First-principles data

Formula  Symmetry  Method  Calculated band gap [eV]
ScAl₂GaO₆  R3  B3LYP  6.7
Pb₂SnRuO₆  P4/mmm  WC  0.0